SCAN+rVV10 run on K3HfTa2O9 (potassium hafnium tantalum oxide) (P-3m1, trigonal), tungsten dopant on a tantalum site, substituted fraction x = 1/6 (remark: doubtful: it includes the strain energy of another functional's geometry) finished: substitution energy = 0.6 eV
r2SCAN+rVV10 run on Zn3Ta2O8 (zinc tantalum oxide) (C2/c, monoclinic), hydrogen dopant on an oxygen site (site 3 of 4), substituted fraction x = 1/16 finished: substitution energy = 5.7 eV
PBEsol run on intermetallic MgPt8 (I4/mmm, tetragonal), copper dopant on a platinum site (next to 1 Mg and 11 Pt), substituted fraction x = 1/24 finished: substitution energy = 0.1 eV
PET-OMat-S (machine-learned potential) run on ordered Hf0.625Zr0.375C (P3m1, trigonal), vanadium dopant on a zirconium site (site 2 of 3), substituted fraction x = 1/9 finished: substitution energy = 1.4 eV
r2SCAN run on weberite-type Na2Te2O7, silver dopant on a sodium site (site 1 of 2), substituted fraction x = 1/8 finished: substitution energy = 3.4 eV
BLYP run on MgLa2GeO6 (R-3), Si substituting for Ge, 1 in 4 (remark: doubtful: it includes the strain energy of another functional's geometry) finished: substitution energy = -3.5 eV
MACE-MPA-0 (machine-learned potential) run on thortveitite-type Sc2Ge2O7 (C2/m, monoclinic), beryllium dopant on a germanium site, substituted fraction x = 1/6 finished: substitution energy = 1.8 eV
MS0 run on MnTe2 (manganese telluride) (Cmcm, orthorhombic), niobium dopant on a manganese site, substituted fraction x = 1/8 (remark: doubtful: it includes the strain energy of another functional's geometry) finished: substitution energy = 0.2 eV